compound; symmetry; system; theory; remark; result
Na2ThAu2Se4; C2/m; -; DFT-PBEsol; -; "shear modulus (Hill average) 11.57 GPa; Young's modulus (Hill average) 31.36 GPa; Poisson's ratio (Hill average) 0.355; longitudinal speed of sound in a polycrystal 2.588 km/s; transverse speed of sound in a polycrystal 1.228 km/s; elastic Debye temperature 143.1 K"
BiCd₂O₆Y; R3; -; DFT-PBEsol; -; volume 14 Å³ per atom
Ca₃O₄V; P2/c; -; DFT-HSE06; -; mean distance from the Ca site to its 6 nearest neighbours 2.357 Å
Ag₂Cl₄Pb; C2/m; -; DFT-HSE06; -; calculated smallest direct gap 4.060 eV
CdMg3S2Te2; Pm; +0.75% biaxial strain in the (001) plane; DFT-PBEsol; without LO-TO splitting; highest zone-center phonon frequency 343 cm⁻¹
Al₆AsP₃Sb₂; P3m1; -; DFT (LDA); -; calculated smallest direct gap 0.637 eV
EuB2; I4/mmm; -; DFT-r2SCAN; not the ground state; net magnetic moment 2.3 μB per atom
ordered Cs₀.₇₅K₀.₂₅HS; R3m; -; DFT-r2SCAN; -; "density 2.668 g/cm³; mean distance to the nearest neighbour 1.947 Å; lattice constant a 10.85 Å; lattice constant c 10.45 Å; mean distance from K to its 3 nearest neighbours 3.166 Å; mean distance from Cs to its 3 nearest neighbours 3.147 Å"
BrCs₂I₃Pb; Immm; under biaxial strain of +0.8% in the (001) plane; DFT-PBEsol; -; volume 50 Å³ per atom
vacancy-ordered double perovskite Br₆Rb₂Te; -; -; DFT-r2SCAN; -; mean electron effective mass 0.41 electron masses
CdPd₇; Fm-3m; -2.4% [110] uniaxial strain; DFT-PBEsol; -; "density of states within about 0.2 eV of the Fermi level 1.421 states/eV per atom; energy relative to the unstrained cell 4.868 meV/atom; uniaxial stress, positive in tension -4.691 GPa"
Al₆As₅P; C222; -; PET-OMAD-S (machine-learned potential); -; bulk modulus 70 GPa
AlV₂; I4/mmm; -; PET-MAD-S 1.6 (machine-learned potential); -; volume 14 Å³ per atom
CoGaOsTi; F-43m; at the lattice parameters of TiFeCoGa; DFT (LDA); -; "density of states within about 0.2 eV of the Fermi level 0.194 states/eV per atom; mean Fermi velocity 2.446 10⁵ m/s; largest spin moment on one atom 0.000 μB"
HfSn2O6; P-31m; +2.4% uniaxial strain along [0001]; DFT-PBEsol; -; "energy relative to the unstrained cell 3.241 meV/atom; uniaxial stress, positive in tension 3.631 GPa"
Au₂HfPt; P4/mmm; -; BEEF-vdW; -; formation energy -0.4 eV per atom
BiK₃O₉Ta₂; P-3m1; under biaxial strain of +2.25% in the (0001) plane; HISS; -; "calculated smallest direct gap 4.159 eV; energy relative to the unstrained cell 14.56 meV/atom; mean in-plane stress, positive in tension 7.869 GPa"
Nb4Rh4Ga2BiSb; I-4; -; DFT-r2SCAN; -; lowest optical phonon at the zone centre (negative if imaginary) 94.32 cm⁻¹
Al₃Cu₂La; P6/mmm; -; MACE-MPA-0 (machine-learned potential); -; formation energy -0.4 eV per atom
MgCd2ZnSO3; Pm; -0.8% uniaxial strain along [010]; r2SCAN+rVV10; -; "energy relative to the unstrained cell 0.258 meV/atom; uniaxial stress, positive in tension -0.666 GPa"
Fe₅W₃; P4/mmm; -; MACE-MPA-0 (machine-learned potential); -; formation energy 0.1 eV per atom
AgMo₆Ni; Pm-3; -; MACE-MPA-0 (machine-learned potential); without LO-TO splitting; highest zone-center phonon frequency 202 cm⁻¹
Ba₂CrNbO₆; Fm-3m; -; MACE-MPA-0 (machine-learned potential); not the ground state; "longitudinal speed of sound in a polycrystal 6.459 km/s; transverse speed of sound in a polycrystal 3.650 km/s; elastic Debye temperature 505.6 K"
Ba2ScAsS6; Fm-3m; -; SevenNet-0 (machine-learned potential); -; "shear modulus (Hill average) 22.27 GPa; Young's modulus (Hill average) 59.42 GPa; elastic constant C11 108.7 GPa; elastic constant C12 35.22 GPa; elastic constant C44 15.74 GPa; highest zone-centre vibration of the computed cell 384.4 cm⁻¹"
Ca₃GeO₅; P-43m; -; TM; -; hole mass (harmonic mean over directions) 2.212 m_e
AuNi₂W; P4/mmm; at the lattice parameters of WNi₂Cu; DFT-HSE06; -; "density of states within about 0.2 eV of the Fermi level 0.360 states/eV per atom; mean Fermi velocity 6.661 10⁵ m/s"
ordered CaTiSn₀.₅Si₀.₅O₅; C2; -; MACE-MPA-0 (machine-learned potential); -; highest zone-centre vibration of the computed cell 886.5 cm⁻¹
As₃BGaIn; Imm2; -; DFT-r2SCAN; doubtful: the gap is so narrow that the bands may be inverted; mean electron effective mass 0.06 electron masses
F₆HgPdTl₂; C2/m; -; DFT-PBEsol; -; volume 17 Å³ per atom
Be₄OSe₃; P-43m; +2% [110] uniaxial strain; PET-OMat-S (machine-learned potential); -; "energy relative to the unstrained cell 2.831 meV/atom; uniaxial stress, positive in tension 3.065 GPa"
GaAl5P5As; Cm; at 2 GPa; DFT-r2SCAN; -; volume 20 Å³ per atom
YRu2GeSi; I4mm; +3% biaxial strain in the (001) plane, other dimensions held; DFT-PBEsol; doubtful: the average over energy may be far from the value at the Fermi level itself, and can even change the other way; density of states within about 0.2 eV of the Fermi level 0.482 states/eV per atom